Simulation summary

Ga₂ZrF₆ (C2/m) was studied in r2SCAN+rVV10, where its volume equals 17.1 Å³/atom.
Hf₃Cu₂In₃ (P6̄2m) was studied in r²SCAN, where its bulk modulus equals 117 GPa.
LaAg₃In₂ (Cmmm) was studied in r²SCAN, where its states at the Fermi level equals 0.40 per eV per atom.
YAu₄ZnAl₂ (R3̄m) was studied in r²SCAN, where its elastic constant (C11) equals 192 GPa, its elastic constant (C12) equals 97.8 GPa, its elastic constant (C13) equals 87.4 GPa, its elastic constant (C33) equals 118 GPa, its elastic constant (C44) equals 34.6 GPa and its elastic constant (C14) equals -20.0 GPa.